Formula & System & Functional & Remark & Result \\
\hline
amorphous In-Ga-Zn oxide (In:Ga:Zn = 3:2:1) & In atom (bonded to 6 O; 2.93 Å from the defect) at interstitial H (charge -1; as a hydroxyl; nearest metals Ga at 2.4 Å, Ga at 2.5 Å, In at 2.6 Å, In at 2.9 Å and Ga at 3.3 Å) & r2SCAN & such values missed their lab check, which had only other elements; a learned potential made the glass; metals trap two of the electrons, and in HSE06 such forms are almost never as stable as charge +1 & ¹¹⁵In C_Q 133 MHz; η (EFG) 0.73 \\
amorphous indium-gallium oxide (1:1 In:Ga) & In atom (bonded to 4 O; 2.59 Å from the defect) at interstitial H (charge -1; as a hydroxyl; nearest metals Ga at 2.3 Å, In at 2.6 Å, In at 2.7 Å, Ga at 2.7 Å and Ga at 2.7 Å) & HSE06 on r2SCAN geometries & such values missed their lab check, which had only other elements; a learned potential made the glass; metals trap two of the electrons, and in HSE06 such forms are almost never as stable as charge +1; includes a lasting rearrangement of the glass & ¹¹⁵In C_Q -187 MHz \\
amorphous indium-zinc oxide (1:1 In:Zn) & In atom (bonded to 5 O; 2.66 Å from the defect) at an O vacancy (charge +2; the missing O was bonded to 4 In; nearest metals In at 1.7 Å, In at 2.5 Å, In at 2.7 Å, In at 2.7 Å and Zn at 3.5 Å) & HSE06 on r2SCAN geometries & such values missed their lab check, which had only other elements; a learned potential made the glass; the structure isn't a minimum in HSE06; the sign means little, as η is near 1 & ¹¹⁵In C_Q -219 MHz \\
amorphous In-Ga-Zn oxide (In:Ga:Zn = 2:3:1) & In atom (with a share of the trapped electrons; neighbours O at 2.11, 2.17 and 2.20 Å; nearest metal In at 2.98 Å; 2.42 Å from the defect) at interstitial H (charge -1; as a hydroxyl; nearest metals Zn at 2.2 Å, In at 2.4 Å, In at 2.6 Å, In at 2.8 Å and Ga at 3.3 Å) & r2SCAN & such values missed their lab check, which had only other elements; a learned potential made the glass; metals trap two of the electrons, and in HSE06 such forms are almost never as stable as charge +1 & ¹¹⁵In C_Q -348 MHz; η (EFG) 0.28 \\
amorphous In-Ga-Zn-O (In:Ga:Zn = 2:1:3) & In atom (bonded to 5 O at 2.08 to 2.19 Å), defect-free quenched configuration #5 & r2SCAN & such values missed their lab check, which had only other elements; a learned potential made the glass & ¹¹⁵In C_Q 165 MHz; η (EFG) 0.88 \\
amorphous In-Ga-Zn-O (In:Ga:Zn = 3:1:2) & In atom (bonded to 6 O; 2.63 Å from the defect) at interstitial H (charge -1; as a hydroxyl; nearest metals Ga at 2.3 Å, Zn at 2.5 Å, In at 2.6 Å, In at 2.8 Å and Zn at 2.8 Å) & r2SCAN & such values missed their lab check, which had only other elements; a learned potential made the glass; it may ionize in a larger cell; metals trap two of the electrons, and in HSE06 such forms are almost never as stable as charge +1 & ¹¹⁵In C_Q -146 MHz; η (EFG) 0.69 \\
amorphous In-Ga-Zn-O (In:Ga:Zn = 5:1:3) & In atom (bonded to 6 O; 3.63 Å from the defect) at an O vacancy holding one H (charge +1; as H on metal; the missing O was bonded to 3 In and 1 Zn; nearest metals Zn at 1.9 Å, In at 2.1 Å, In at 2.2 Å, In at 2.8 Å and Zn at 3.0 Å) & LAK on r2SCAN geometries & such values missed their lab check, which had only other elements; a learned potential made the glass & ¹¹⁵In C_Q -210 MHz \\
amorphous indium-gallium oxide (1:2 In:Ga) & In atom (neighbours O at 2.07, 2.08, 2.09, 2.10 and 2.59 Å; nearest metal Ga at 3.14 Å; 2.73 Å from the defect) at interstitial H (charge +1; as a hydroxyl; nearest metals Ga at 2.3 Å, Ga at 2.7 Å, In at 2.7 Å, Ga at 2.8 Å and Ga at 2.9 Å) & r2SCAN & such values missed their lab check, which had only other elements; a learned potential made the glass; includes a lasting rearrangement of the glass; the sign means little, as η is near 1 & ¹¹⁵In C_Q -203 MHz; η (EFG) 0.93 \\
amorphous In-Ga-Zn-O (In:Ga:Zn = 10:1:1) & In atom (with a share of the trapped electrons; neighbours O at 2.15, 2.20, 2.28 and 2.33 Å; nearest metal Ga at 2.78 Å; 1.67 Å from the defect) at an O vacancy (charge 0; the missing O was bonded to 2 In and 1 Ga; nearest metals In at 1.7 Å, Ga at 1.8 Å, In at 2.6 Å, Zn at 3.7 Å and Ga at 3.8 Å) & r2SCAN & such values missed their lab check, which had only other elements; a learned potential made the glass & ¹¹⁵In C_Q -247 MHz; η (EFG) 0.42 \\
amorphous indium-zinc oxide (1:3 In:Zn) & In atom (bonded to 6 O; 3.49 Å from the defect) at interstitial H (charge +1; as a hydroxyl; nearest metals Zn at 2.2 Å, Zn at 2.5 Å, In at 2.7 Å, In at 2.8 Å and Zn at 2.8 Å) & r2SCAN & such values missed their lab check, which had only other elements; a learned potential made the glass; the sign means little, as η is near 1 & ¹¹⁵In C_Q -200 MHz; η (EFG) 0.99 \\
amorphous In-Ga-Zn-O (In:Ga:Zn = 3:1:1) & In atom (bonded to 5 O at 2.09 to 2.21 Å), defect-free quenched configuration #7 & r2SCAN & such values missed their lab check, which had only other elements; a learned potential made the glass & ¹¹⁵In C_Q 275 MHz; η (EFG) 0.89 \\
amorphous indium-zinc oxide (1:5 In:Zn) & In atom (bonded to 5 O; 3.37 Å from the defect) at an O vacancy holding two H (charge +2; as one H on metal and a hydroxyl; the missing O was bonded to 4 Zn; nearest metals Zn at 1.9 Å, Zn at 2.0 Å, Zn at 2.2 Å, Zn at 2.4 Å and Zn at 2.7 Å) & LAK on r2SCAN geometries & such values missed their lab check, which had only other elements; a learned potential made the glass & ¹¹⁵In C_Q -160 MHz \\
amorphous In-Zn oxide (In:Zn = 2:1) & In atom (bonded to 5 O; 3.22 Å from the defect) at two interstitial H from a split H2 (charge 0; as one H on metal and a hydroxyl; the metals nearest to either H are Zn at 1.6 Å, Zn at 2.4 Å, In at 2.5 Å, Zn at 2.6 Å and In at 2.7 Å) & HSE06 on r2SCAN geometries & such values missed their lab check, which had only other elements; a learned potential made the glass & ¹¹⁵In C_Q 217 MHz \\
amorphous indium-gallium oxide (2:1 In:Ga) & In atom (bonded to 6 O and 1 H; to 7 O without the defect; 2.31 Å from the defect) at an O vacancy with one H 4.1 Å away (charge -1; as H on metal; the missing O was bonded to 1 In and 2 Ga; the metals nearest to the vacant site are In at 1.6 Å, In at 1.6 Å, In at 2.9 Å, In at 3.2 Å and Ga at 3.5 Å) & HSE06 on r2SCAN geometries & such values missed their lab check, which had only other elements; a learned potential made the glass; metals trap two of the electrons, and in HSE06 such forms are almost never as stable as charge +1 & ¹¹⁵In C_Q 204 MHz \\
amorphous In-Ga-Zn-O (In:Ga:Zn = 2:1:2) & In atom (neighbours O at 2.16, 2.25, 2.31, 2.33 and 2.34 Å; H at 1.87 Å; nearest metal Zn at 2.88 Å; 1.87 Å from the defect) at an O vacancy holding one H (charge -1; as H on metal; the missing O was bonded to 1 In, 1 Ga and 1 Zn; nearest metals Ga at 1.8 Å, Zn at 1.9 Å, Zn at 2.5 Å, In at 2.7 Å and Ga at 3.6 Å) & LAK on r2SCAN geometries & such values missed their lab check, which had only other elements; a learned potential made the glass; it may ionize in a larger cell; metals trap two of the electrons, and in HSE06 such forms are almost never as stable as charge +1 & ¹¹⁵In C_Q -156 MHz; η (EFG) 0.39 \\
amorphous indium-zinc oxide (5:1 In:Zn) & In atom (bonded to 5 O at 2.06 to 2.21 Å) (the lower in coupling of 2 such), defect-free quenched configuration #5 & r2SCAN & such values missed their lab check, which had only other elements; a learned potential made the glass & ¹¹⁵In C_Q 209 MHz; η (EFG) 0.10 \\
amorphous In-Ga-Zn-O (In:Ga:Zn = 5:1:6) & In atom (bonded to 5 O; 3.17 Å from the defect) at interstitial H (charge -1; as a hydroxyl; nearest metals Zn at 2.2 Å, Zn at 2.4 Å, In at 2.5 Å, Zn at 2.7 Å and In at 2.7 Å) & LAK on r2SCAN geometries & such values missed their lab check, which had only other elements; a learned potential made the glass; it may ionize in a larger cell; metals trap two of the electrons, and in HSE06 such forms are almost never as stable as charge +1 & ¹¹⁵In C_Q -230 MHz \\
amorphous In-Ga-Zn-O (In:Ga:Zn = 1:3:6) & In atom (bonded to 6 O at 2.09 to 2.53 Å), defect-free quenched configuration #5 & r2SCAN & such values missed their lab check, which had only other elements; a learned potential made the glass & ¹¹⁵In C_Q 273 MHz; η (EFG) 0.77 \\
amorphous In-Ga-Zn-O (In:Ga:Zn = 1:4:1) & In atom (bonded to 5 O at 2.05 to 2.44 Å), defect-free quenched configuration #7 & r2SCAN & such values missed their lab check, which had only other elements; a learned potential made the glass & ¹¹⁵In C_Q -292 MHz; η (EFG) 0.75 \\
amorphous In-Ga-Zn-O (In:Ga:Zn = 4:1:1) & In atom (bonded to 5 O at 2.08 to 2.30 Å), defect-free quenched configuration #6 & r2SCAN & such values missed their lab check, which had only other elements; a learned potential made the glass & ¹¹⁵In C_Q 215 MHz; η (EFG) 0.56 \\
glassy In2O3 & In atom (bonded to 6 O; to 7 O without the defect; 2.32 Å from the defect) at an O vacancy (charge +2; the missing O was bonded to 4 In; nearest metals In at 2.1 Å, In at 2.3 Å, In at 2.6 Å, In at 2.7 Å and In at 3.3 Å) & r2SCAN & such values missed their lab check, which had only other elements; a learned potential made the glass & ¹¹⁵In C_Q 124 MHz; η (EFG) 0.42 \\
a-InGaZnO4 (low density, 5.24 g/cc) & In atom (bonded to 4 O; 3.14 Å from the defect) at an O vacancy with one H 2.1 Å away (charge -1; as H on metal; the missing O was bonded to 2 Ga and 1 Zn; the metals nearest to the vacant site are Ga at 1.4 Å, Ga at 1.4 Å, Zn at 1.9 Å, Ga at 3.8 Å and In at 3.8 Å) & HSE06 on r2SCAN geometries & such values missed their lab check, which had only other elements; a learned potential made the glass; metals trap two of the electrons, and in HSE06 such forms are almost never as stable as charge +1 & ¹¹⁵In C_Q 238 MHz \\
amorphous In-Ga-Zn oxide (In:Ga:Zn = 4:2:3) & In atom (with a share of the trapped electrons; neighbours O at 2.08, 2.15 and 2.16 Å; nearest metal In at 2.83 Å; 4.87 Å from the defect) at interstitial H (charge -1; as a hydroxyl; nearest metals Zn at 2.4 Å, In at 2.7 Å, In at 2.8 Å, In at 2.8 Å and Ga at 3.4 Å) & LAK on r2SCAN geometries & such values missed their lab check, which had only other elements; a learned potential made the glass; it may ionize in a larger cell; metals trap two of the electrons, and in HSE06 such forms are almost never as stable as charge +1; includes a lasting rearrangement of the glass & ¹¹⁵In C_Q 285 MHz; η (EFG) 0.84 \\
amorphous indium-zinc oxide (1:2 In:Zn) & In atom (bonded to 6 O at 2.12 to 2.37 Å), defect-free quenched configuration #3 & HSE06 on r2SCAN geometries & such values missed their lab check, which had only other elements; a learned potential made the glass & ¹¹⁵In C_Q 193 MHz \\
amorphous indium-gallium oxide (3:1 In:Ga) & In atom (bonded to 6 O; 3.90 Å from the defect) at an O vacancy (charge 0; the missing O was bonded to 4 In; nearest metals In at 1.7 Å, In at 2.2 Å, In at 2.4 Å, In at 2.8 Å and In at 3.3 Å) & r2SCAN & such values missed their lab check, which had only other elements; a learned potential made the glass; it may ionize in a larger cell & ¹¹⁵In C_Q -186 MHz; η (EFG) 0.53 \\
amorphous In-Ga-Zn-O (In:Ga:Zn = 2:1:1) & In atom (neighbours O at 2.08, 2.13, 2.32, 2.37 and 2.49 Å; H at 1.77 Å; nearest metal In at 3.27 Å; 1.77 Å from the defect) at an O vacancy with one H 2.6 Å away (charge -1; as H on metal; the missing O was bonded to 3 In; the metals nearest to the vacant site are In at 1.7 Å, In at 1.8 Å, In at 2.3 Å, In at 3.1 Å and Ga at 3.4 Å) & LAK on r2SCAN geometries & such values missed their lab check, which had only other elements; a learned potential made the glass; it may ionize in a larger cell; metals trap two of the electrons, and in HSE06 such forms are almost never as stable as charge +1 & ¹¹⁵In C_Q -358 MHz; η (EFG) 0.60 \\